First-principles data

* α-In2Se3-type monolayer of Ga2S2Se (S-Ga-Se-Ga-S from the bottom), uniform polarization switching, lattice not relaxed, at the highest-energy point of the path: r2SCAN+rVV10 (remark: not checked against measurements) longest Ga-Se distance (Ga with 6 neighbors) 3.27 Å